Simulation summary

Mg<sub>2</sub>AgIn<sub>2</sub> (Amm2, orthorhombic) / DFT (r2SCAN) / Ag 4d orbital occupancy per atom 9.8 / occupied Ag 4d band centre relative to E<sub>F</sub> -5.37 eV / In 5s orbital occupancy per atom 1.4 / occupied In 5s band centre relative to E<sub>F</sub> -5.60 eV / In 5p orbital occupancy per atom 2.8 / occupied In 5p band centre relative to E<sub>F</sub> -3.07 eV
Ta<sub>4</sub>Nb<sub>5</sub> (I4/mmm, tetragonal) / DFT (r2SCAN) / nearest-neighbour spacing d(Nb–Nb) 2.85 Å / minimum Ta–Nb interatomic distance 2.85 Å
MgNi2TeO6 (P21/c) / r2SCAN+U / ∂E<sub>g</sub>/∂p 38.4 meV/GPa / calculated band-gap deformation potential dE_g/d ln V -5.37 eV / calculated dE_g^dir/d ln V -5.24 eV / d(log moment)/d(log volume) 0.03 / hydrostatic bulk modulus 140 GPa
Pt4Cu (R-3m) / DFT (r2SCAN) / σ<sub>abs</sub>/V for a small spherical nanoparticle in water at λ = 400–700 nm 13 μm²/μm³ / σ<sub>abs</sub>/V for a small spherical nanoparticle in water at λ = 700–1350 nm 2.3 μm²/μm³
Nb8Ir (I4/mmm) / DFT (r2SCAN) / Bader partial charge averaged over Nb sites 0.22 e / Bader partial charge averaged over Ir sites -1.74 e
TiO(SO<sub>4</sub>) (C2/c, monoclinic) / DFT (r2SCAN) / shear modulus 47.8 GPa / E-modulus 117 GPa / Poisson ratio (ν) 0.23 / mass density 3.16 g cm⁻³ / hydrostatic bulk modulus 59.4 GPa / universal anisotropy index A^U 1.6 [observed: TiO(SO4) (orthorhombic, Pmn21): density = 2.96 g/cm³]
Ca<sub>3</sub>AlN (Pm-3m, cubic) / DFT (r2SCAN) (remark: metallic, and in good metals electrons carry most of the heat) / electronic contribution to the thermal conductivity at 300 K (Wiedemann–Franz law) 27 W m⁻¹ K⁻¹ / B/G ratio 1.36 / longitudinal sound velocity 6.83 km s⁻¹ / transverse elastic wave velocity v<sub>t</sub> 4.16 km s⁻¹ / average sound velocity 4.59 km s⁻¹ / T<sub>D</sub> 478 K / theoretical minimum κ<sub>L</sub> 1.0 W m⁻¹ K⁻¹
Y2Fe2Si2B (C2/m) / DFT (r2SCAN) / minimum Fe–B interatomic distance 1.87 Å / minimum Fe–Si interatomic distance 2.28 Å / minimum Y–B interatomic distance 2.63 Å
C<sub>11</sub>H<sub>20</sub>AuClN<sub>2</sub> (C2/c, monoclinic) / r2SCAN+rVV10 shifted to the HSE06 gap / long-wavelength limit of the optical refractive index n<sub>∞</sub> 1.68 / optical permittivity ε<sub>opt</sub> 2.83 / index of refraction at 589 nm 1.71 / long-wavelength Δn 0.165 / birefringence Δn at 589 nm 0.181 / Abbe number 37
K<sub>2</sub>TcI<sub>6</sub> (P2<sub>1</sub>/c, monoclinic) / r2SCAN+rVV10 / elastic tensor component C<sub>44</sub> 9.4 GPa / elastic tensor component C<sub>55</sub> 8.4 GPa / elastic tensor component C<sub>66</sub> 4.3 GPa / elastic tensor component C<sub>15</sub> 1.2 GPa / elastic tensor component C<sub>25</sub> 0.7 GPa / elastic tensor component C<sub>35</sub> -1.4 GPa
SrMgRh<sub>4</sub> (F-43m, cubic) / DFT (r2SCAN) / average volume of strontium atoms by Bader partitioning 15.8 Å³ / average volume of magnesium atoms by Bader partitioning 6.7 Å³ / average volume of rhodium atoms by Bader partitioning 20.6 Å³
K<sub>4</sub>UPu<sub>3</sub>O<sub>12</sub> (Immm, orthorhombic) / r2SCAN shifted to the HSE06 gap / calculated absorption edge offset above E<sub>g</sub> 0.04 eV / direct absorption edge (α = 10 μm⁻¹) 2.59 eV / direct absorption coefficient at 589 nm 0.00 per μm / ideal solar conversion efficiency of a 0.5 micron thick PV cell without phonon-assisted absorption 17.5 %